DFT-PBEsol run on Rb₂KAs [Cmcm, no. 63] finished: mean atomic volume = 39.7 Å3/atom
DFT-r2SCAN run on Al₃AsSb₂ [I4̄m2, no. 119], neutral antisite Sb on the Al sublattice (next to 2 As and 2 Sb), 54-atom simulation cell, with respect to the elemental phases finished: energy of formation = 2.11 eV
rev-vdW-DF2 run on VNiP [P-62m], Ag substituting for Ni, 1 in 9 (remark: doubtful: it includes the strain energy of another functional's geometry) finished: substitution energy = 2.94 eV
r²SCAN+D3(BJ)-ATM run on Fr₂MoOCl₅ [I4mm, no. 107], (100)-oriented surface, 7.3-Å-thick slab finished: maximum atom-resolved spin moment = 0.465 μB